Within PBEsol on HSE06 geometries, the (Be(Al) + B(Al)) complex in AlN (aluminium nitride) (charge 0, spin 1/2, about C1 symmetry, nucleus: N with 4 Al at 1.87 to 1.90 Å, 2.93 Å from the atom with the most spin) is found to have a ¹⁴N isotropic hyperfine coupling constant of 1.25 MHz, a dipolar hyperfine coupling T of ¹⁴N (A∥ = A_iso + 2T) of 1.73 MHz, an e²Qq/h (¹⁴N) of -0.10 MHz and a net unpaired spin inside the atomic Voronoi polyhedron of 0.031 electrons.
A Ge(Y) center in cubic yttrium(III) oxide (space group Ia-3) (6-fold O-coordinated Y site, mean distance 2.28 Å, total magnetic moment 1 μB for q = 0 and 0 μB for q = -1) was studied in HISS + one-dimensional multiphonon theory with HSE06 coupling (remark: one charge is never the lowest (negative U); one vibration describes it poorly; such values missed their lab check badly, and real capture can be far faster), where its direct NMP electron capture cross section, 300 K, charge state 0 equals 1.7e-17 cm².
Within r2SCAN+rVV10 on rev-vdW-DF2 geometries, an ordered monolayer of the phosphonic acid C8H19O3P (R-PO(OH)2 → RPO3H* + H*, R = octyl, H* on a surface anion) on bare tetragonal SrTiO3(001), SrO-ended (remark: not checked against measurements; a small difference, which magnifies errors) is found to have a ΔE_rxn per additional molecule for a coverage change from 3.30 to 4.95 nm⁻² (exothermic if negative) of -3.2 eV.
O on an interstitial site at the Shockley partial with a 90° angle between Burgers vector and dislocation line in C (carbon) (space group Fd-3m) (Burgers vector 1/6⟨112⟩, line along ⟨110⟩, glide plane (111), core structure: glide set, with the double-period reconstruction, one defect per 10.1 Å of line) was studied in dielectric-dependent r2SCAN hybrid on r2SCAN geometries (remark: the same calculation in r2SCAN missed its lab check in Si), where its binding energy to the dislocation in charge state 0 (positive = attractive) equals 5.96 eV.